According to rigid-ion Morse (force field), TiSiO4 (F-43m) (+3.6% shear strain between [110] and [001]) has a lowest optical phonon at the zone centre (negative if imaginary) of 47.65 cm⁻¹.
According to EAM (force field), Ti3Mo3Cu7 (R3m) has a shear modulus (Hill average) of 56.85 GPa, a Young's modulus (Hill average) of 150.4 GPa, an elastic constant C11 of 242.0 GPa, an elastic constant C12 of 108.7 GPa, an elastic constant C13 of 87.18 GPa and an elastic constant C33 of 225.9 GPa.
According to PET-OMat-S (machine-learned potential), HfTa2ZrSi4 (Pmm2) has a volume of 17.1 Å³ per atom.
According to r2SCAN meta-GGA, FePd (Pm-3m) (at 1.5 GPa) (remark: not the ground state) has a volume of 13.9 Å³ per atom.
According to PET-OMAD-S (machine-learned potential), Pt2SiTa (Pmc2_1, No. 26) has a lowest optical phonon at the zone centre (negative if imaginary) of 71.86 cm⁻¹.
According to r2SCAN meta-GGA, Cd2S3Zn (I-4m2, No. 119) has an electron effective mass of 0.17 electron masses.
According to MACE-MPA-0 (machine-learned potential), HgS2Sn (P4/mmm, No. 123) has a bulk modulus of 53 GPa.
According to PET-MAD-S 1.6 (machine-learned potential), AgF6Na5 (P2/m, No. 10) has a formation energy of -2.66 eV per atom.
At the DFT (PBE) level, ScCdGe (P63mc) shows a density of states within about 0.2 eV of the Fermi level of 0.409 states/eV per atom.
At the CHGNet 0.3.0 (machine-learned potential) level, AlVRe2 (F-43m) (-1.5% uniaxial strain along [001]) shows a volume of 14.3 Å³ per atom.
According to rVV10, Mo2NbS8W (P-6m2, No. 187) has a formation energy of -0.99 eV per atom.
At the DFT (PBEsol) level, AgCu2In (F-43m, No. 216) (at 6 GPa) shows a density of states within about 0.2 eV of the Fermi level of 0.258 states/eV per atom and a mean Fermi velocity of 13.01 10⁵ m/s.